{"compound": "A15 PtNb₃", "space_group": "Pm3̄n", "method": "DFT (r2SCAN)", "remark": "In frozen waves, with the same functional and other k-points, the mode nearest to the one at 99 cm⁻¹ lies at 110, so that frequency is doubtful; In frozen waves, with the same functional and other k-points, the mode nearest to the one at 235 cm⁻¹ lies at 248, so that frequency is doubtful", "highest mode slope [cm-1/GPa]": 2.5, "highest mode Gruneisen parameter": 2.09, "least Gruneisen parameter of modes from 50 cm-1": 1.6, "bulk modulus [GPa]": 215}
{"compound": "Ti2Ag", "space_group": "I4/mmm", "method": "DFT (r2SCAN)", "highest mode slope [cm-1/GPa]": 3.3, "highest mode Gruneisen parameter": 1.34, "least Gruneisen parameter of modes from 50 cm-1": 0.94, "bulk modulus [GPa]": 121}
{"compound": "YTiGe", "space_group": "I4/mmm", "method": "DFT (r2SCAN)", "highest mode slope [cm-1/GPa]": 3.6, "highest mode Gruneisen parameter": 1.30, "least Gruneisen parameter of modes from 50 cm-1": 0.86, "bulk modulus [GPa]": 90}
{"compound": "rock-salt LuS", "space_group": "Fm-3m", "method": "DFT (r2SCAN)", "highest mode slope [cm-1/GPa]": 4.8, "highest mode Gruneisen parameter": 1.90, "least Gruneisen parameter of modes from 50 cm-1": 1.9, "bulk modulus [GPa]": 111}
{"compound": "SrCaTe2", "space_group": "R-3m", "method": "r2SCAN+rVV10", "highest mode slope [cm-1/GPa]": 6.0, "highest mode Gruneisen parameter": 1.19, "least Gruneisen parameter of modes from 50 cm-1": 1.19, "bulk modulus [GPa]": 39}
{"compound": "GaInAg₂Se₄", "space_group": "I4̄", "method": "r2SCAN+rVV10", "highest mode slope [cm-1/GPa]": 6.7, "highest mode Gruneisen parameter": 1.58, "least Gruneisen parameter of modes from 50 cm-1": -0.3, "bulk modulus [GPa]": 57}
{"compound": "CuBe2GaTe4", "space_group": "I-42m", "method": "r2SCAN+rVV10", "highest mode slope [cm-1/GPa]": 9.3, "highest mode Gruneisen parameter": 1.18, "least Gruneisen parameter of modes from 50 cm-1": -0.6, "bulk modulus [GPa]": 60}
{"compound": "C14 Mg₂Y", "method": "DFT (r2SCAN)", "highest mode slope [cm-1/GPa]": 10.0, "highest mode Gruneisen parameter": 1.38, "least Gruneisen parameter of modes from 50 cm-1": 0.8, "bulk modulus [GPa]": 45}
{"compound": "CsSb2F7", "space_group": "C2/c", "method": "DFT (r2SCAN)", "highest mode slope [cm-1/GPa]": -4.0, "highest mode Gruneisen parameter": -0.08, "least Gruneisen parameter of modes from 50 cm-1": -0.26, "bulk modulus [GPa]": 12}
{"compound": "alpha-Sr2V2O7", "space_group": "P-1", "method": "DFT (r2SCAN)", "highest mode slope [cm-1/GPa]": 4.0, "highest mode Gruneisen parameter": 0.23, "least Gruneisen parameter of modes from 50 cm-1": -0.13, "bulk modulus [GPa]": 56}
{"compound": "Mg2Rh", "space_group": "I4/mmm", "method": "DFT (r2SCAN)", "highest mode slope [cm-1/GPa]": 7.7, "highest mode Gruneisen parameter": 1.45, "least Gruneisen parameter of modes from 50 cm-1": 0.35, "bulk modulus [GPa]": 63}
{"compound": "WSn₃O₆", "space_group": "C2/c", "method": "r2SCAN+rVV10", "highest mode slope [cm-1/GPa]": -3.4, "highest mode Gruneisen parameter": -0.12, "least Gruneisen parameter of modes from 50 cm-1": -0.35, "bulk modulus [GPa]": 32}